Calculated properties

Compound  Symmetry  Functional  Remark  Highest optical phonon frequency at Γ [cm-1]
C<sub>2</sub>H<sub>12</sub>F<sub>6</sub>N<sub>6</sub>Ti  C2/m, monoclinic  rVV10  without LO-TO splitting  3450